formula & case & functional & remark & segregation energy from a substitutional site in bulk Ru (negative if bound) [eV] \\
\hline
Mn at the (11-22)[1-100] symmetric tilt grain boundary in hcp Ru & substituting on the most compressed Ru site, one solute atom per 0.95 nm² & r2SCAN & this method missed its lab check & -0.07 \\